First-principles data

With DFT (LDA), we obtain for Re3B4C in P-6m2 a TDDFT absorption depth at 30.4 nm of 39.4 nm, a TDDFT absorption depth at 58.4 nm of 5.0 nm, a reflectance at a wavelength of 30.4 nm from time-dependent density functional theory of 0.83 % and a reflectance at a wavelength of 58.4 nm from time-dependent density functional theory of 45.4 %.